Calculated properties

When gaseous Ga(NH2) (name: amidogallium) is calculated with ωB97M-V//ωB97X-D3(BJ), the Ga 4s contribution to the hole orbital after ionisation without geometry relaxation is 52 %, the N 2p contribution to the hole orbital after ionisation without geometry relaxation is 19 %, the Ga 4p contribution to the hole orbital after ionisation without geometry relaxation is 16 %, the N 2s contribution to the hole orbital after ionisation without geometry relaxation is 6 % and the root-mean-square orbital radius r_rms of the electron removed by vertical ionization is 1.7 Å.
We ran ωB97M-V//ωB97X-D3(BJ) on gaseous GaClI (name: chloroiodogallium) and found that its Ga 4s contribution to the hole orbital after ionisation without geometry relaxation is 34 %, its I 5p contribution to the hole orbital after ionisation without geometry relaxation is 29 %, its Ga 4p contribution to the hole orbital after ionisation without geometry relaxation is 16 %, its Cl 3p contribution to the hole orbital after ionisation without geometry relaxation is 15 %, its fraction of the vertically ionized orbital outside the occupied free-atom shells is 6 % and its root-mean-square orbital radius r_rms of the electron removed by vertical ionization is 2.1 Å.